DFT results

r2SCAN predicts that amorphous indium tungsten oxide with In:W = 14:1 (remark: a learned potential made the glass; not checked against measurements) has a population of 2-fold O sites as a share of all O of 5 %, a population of 3-fold O sites as a share of all O of 36 %, a population of 4-fold O sites as a share of all O of 58 % and a population of 5-fold O sites as a share of all O of 1 %.
r2SCAN predicts that amorphous indium gallium oxide with In:Ga = 1:2 (remark: a learned potential made the glass) has a population of 2-fold O sites as a share of all O of 1 %, a population of 3-fold O sites as a share of all O of 75 % and a population of 4-fold O sites as a share of all O of 24 %.
r2SCAN predicts that amorphous Al-Sn-Zn-O (Al:Sn:Zn = 1:2:4) (remark: a learned potential made the glass; not checked against measurements) has a population of 2-fold O sites as a share of all O of 1 %, a population of 3-fold O sites as a share of all O of 51 %, a population of 4-fold O sites as a share of all O of 47 % and a population of 5-fold O sites as a share of all O of 1 %.